Simulation summary

CeO$_2$ in I4/mmm, no. 139, (001) biaxial strain, ε$_∥$ = +1.6% by PBE -> lattice constant a 3.925 Å, lattice constant c 5.415 Å
Al$_3$N$_2$As(11-20) surface in P3m1, no. 156, d$_{slab}$ = 9.8 Å by PBE (remark: doubtful: it includes the strain energy of another functional's geometry) -> surface energy 0.32 J/m²